Computed values

We ran r2SCAN+rVV10 on the (100) surface of CaSe2Sn in I4_1/amd and found that its ionization energy is 4.3 eV.